With r2SCAN meta-GGA, we obtain for LiNa2K3TeO6 [Cc] a stiffness coefficient c46 of -1.1 GPa.